Compound  System  Theory  Remark  Vacuum-aligned lowest empty level of the slab after reaction and purge of any gaseous product [eV]
a-SiO2 at a surface coverage of 4.1 OH/nm²  reaction O-H* + O-La(C5H5)2* → (O)2La(C5H5)* + CpH (later ligand exchange; following O-H* + LaCp3 → O-La(C5H5)2* + CpH; the grafted La is bonded to one O and two OH of the surface), 1.45 nm² cell  HSE06-D3(BJ)//r2SCAN+rVV10  one patch of a glass that a learned potential made  -1.99